Calculated properties

## aqueous cleavage of the Zn-O bond of Zn(OH)(H2O)2-OIn(OH)2(H2O) (a cluster model of an oxide of In, Ga, Zn or Sn, such as IGZO or ITO) by water, extra explicit H2O: 3, medium: pure water, reaction: hydrolysis
ωB97M-V/SMD//B3LYP-D4 results
remark: this method missed its lab check; the metal has fewer neighbors than in many solids, so may react far more easily than its film; the metal may hold too few waters; ωB97M-V's barriers on metals are below measured ones; forms with a further bridge, which can be much lower, were left out
gas-phase electronic part of the Gibbs energy barrier at 25 °C: 46.5 kJ/mol
continuum solvation part of the Gibbs energy barrier at 25 °C: -17.2 kJ/mol
zero-point part of the Gibbs energy barrier at 25 °C: 2.4 kJ/mol
thermal enthalpy part of the Gibbs energy barrier at 25 °C: -2.9 kJ/mol
entropic (-TΔS) part of the Gibbs energy barrier at 25 °C: 8.9 kJ/mol

## aqueous-phase oxidation of Si(OH)3-Si(SiH3)3 (a model cluster for silicon) by HO2⁻ at the Si-Si bond, stepwise oxidation mechanism, 3 additional explicit waters, etchant concentration 1 mol/L
ωB97M-V/SMD//B3LYP-D4 results
remark: this method missed its lab check
gas-phase electronic part of the Gibbs energy barrier at 25 °C: 22.5 kJ/mol
continuum solvation part of the Gibbs energy barrier at 25 °C: 10.2 kJ/mol
zero-point part of the Gibbs energy barrier at 25 °C: 1.0 kJ/mol
thermal enthalpy part of the Gibbs energy barrier at 25 °C: -4.1 kJ/mol
entropic (-TΔS) part of the Gibbs energy barrier at 25 °C: 10.9 kJ/mol

## HF2⁻-mediated Ge–Ge scission of Ge(SiH3)2(OH)-GeH3 (a cluster representing SiGe) in aqueous medium, reactants plus 3 explicit H2O, etchant conc. 1 M, direct non-adduct route
ωB97M-V/SMD//B3LYP-D4 results
remark: this method missed its lab check; ωB97M-V's barriers for Ge and SiGe are far above those from measured etch rates
gas-phase electronic part of the Gibbs energy barrier at 25 °C: -1.4 kJ/mol
continuum solvation part of the Gibbs energy barrier at 25 °C: 72.0 kJ/mol
zero-point part of the Gibbs energy barrier at 25 °C: -1.5 kJ/mol
thermal enthalpy part of the Gibbs energy barrier at 25 °C: -1.2 kJ/mol

## H2F3⁻-mediated Si–O bond scission in the SiO2 model cluster Si(OSiH3)3-OSiH3 in water, 1 M etchant, 3 more waters treated explicitly, associative channel
ωB97M-V/SMD//B3LYP-D4 results
remark: this method missed its lab check
gas-phase electronic part of the Gibbs energy barrier at 25 °C: -59.2 kJ/mol
continuum solvation part of the Gibbs energy barrier at 25 °C: 31.5 kJ/mol
zero-point part of the Gibbs energy barrier at 25 °C: 12.9 kJ/mol
thermal enthalpy part of the Gibbs energy barrier at 25 °C: -2.7 kJ/mol
entropic (-TΔS) part of the Gibbs energy barrier at 25 °C: 68.8 kJ/mol

## aqueous oxidation of the Si-H bond of SiH2(CH3)-H (a cluster model of hydrogen-rich SiC or SiCO) by peracetic acid, stepwise oxidation mechanism, 3 additional explicit waters, etchant concentration 1 mol/L
ωB97M-V/SMD//B3LYP-D4 results
remark: this method missed its lab check
gas-phase electronic part of the Gibbs energy barrier at 25 °C: 151.6 kJ/mol
continuum solvation part of the Gibbs energy barrier at 25 °C: -49.5 kJ/mol
zero-point part of the Gibbs energy barrier at 25 °C: -2.6 kJ/mol
thermal enthalpy part of the Gibbs energy barrier at 25 °C: 0.9 kJ/mol
entropic (-TΔS) part of the Gibbs energy barrier at 25 °C: 41.5 kJ/mol

## joint attack of HF and H3O⁺ on SiF3-OTi(OH)3 (a cluster representing titanium silicate) that breaks the Si–O bond in water, associative mechanism, 3 additional explicit waters, preformed etchant complex at 1 mol/L
ωB97M-V/SMD//B3LYP-D4 results
remark: this method missed its lab check; the metal has fewer neighbors than in many solids, so may react far more easily than its film; the metal may hold too few waters; forms with a further bridge, which can be much lower, were left out
gas-phase electronic part of the Gibbs energy barrier at 25 °C: 160.5 kJ/mol
continuum solvation part of the Gibbs energy barrier at 25 °C: -121.3 kJ/mol
zero-point part of the Gibbs energy barrier at 25 °C: -6.3 kJ/mol
thermal enthalpy part of the Gibbs energy barrier at 25 °C: -0.3 kJ/mol
entropic (-TΔS) part of the Gibbs energy barrier at 25 °C: 0.1 kJ/mol

## H3PO4 attack on an Al(OH)2(H2O)-PH2 cluster representing AlP with Al–P bond rupture in aqueous medium, 3 additional explicit waters, etchant concentration 1 mol/L, via initial coordination of the entering group to the metal
ωB97M-V/SMD//B3LYP-D4 results
remark: this method missed its lab check; the metal has fewer neighbors than in many solids, so may react far more easily than its film; the metal may hold too few waters; ωB97M-V's barriers on metals are below measured ones
gas-phase electronic part of the Gibbs energy barrier at 25 °C: 120.4 kJ/mol
continuum solvation part of the Gibbs energy barrier at 25 °C: -69.3 kJ/mol
zero-point part of the Gibbs energy barrier at 25 °C: -17.8 kJ/mol
thermal enthalpy part of the Gibbs energy barrier at 25 °C: 1.4 kJ/mol
entropic (-TΔS) part of the Gibbs energy barrier at 25 °C: -2.5 kJ/mol

## the aqueous oxidation of the Si-H bond of SiH-H on an edge of a ten-atom cage cut from silicon and capped with H, as on a (100) face (a cluster model of silicon) by H2O2 with F⁻, 3 further explicit waters, etchant at 1 mol/L, its parts already together, multistep oxidation
ωB97M-V/SMD//B3LYP-D4 results
remark: this method missed its lab check
gas-phase electronic part of the Gibbs energy barrier at 25 °C: -2.7 kJ/mol
continuum solvation part of the Gibbs energy barrier at 25 °C: 85.7 kJ/mol
zero-point part of the Gibbs energy barrier at 25 °C: -8.8 kJ/mol
thermal enthalpy part of the Gibbs energy barrier at 25 °C: 1.7 kJ/mol
entropic (-TΔS) part of the Gibbs energy barrier at 25 °C: 50.7 kJ/mol